Computed values

We ran MS0 on a free-standing 2D crystal of InSbO₃ [#148] (1-layer-thick film) and found that its ionization potential is 5.75 eV.
We ran rVV10 on a free-standing 2D crystal of CuF₃ (copper(III) fluoride) [#12] (1-layer-thick film) and found that its ionization potential is 9.61 eV.
We ran PBEsol on the (110) surface of Ga2SiS [I-42d] (5.9 Å film) and found that its ionization potential is 5.02 eV.
When the (100) surface of In₂STe₂ [#44] (film thickness 4.4 Å) is calculated with rev-vdW-DF2, the ionization potential is 5.54 eV.
We ran r²SCAN on the (010) surface of RbHS (rubidium hydrosulfide) [#11] (film thickness 5.0 Å) and found that its ionization potential is 4.93 eV.
When the (001) surface of YAgS₂ [#113] (film thickness 12.2 Å) is calculated with optB86b-vdW, the ionization potential is 5.51 eV.
We ran WC on the (100) surface of Tl₂HgSnTe₄ [#121] (film thickness 12.6 Å) and found that its ionization potential is 5.21 eV.
When a free-standing 2D crystal of Ga₂Te₅ (digallium pentatelluride) [#36] (2L) is calculated with r2SCAN+D3(BJ) (remark: doubtful), the ionization potential is 4.99 eV.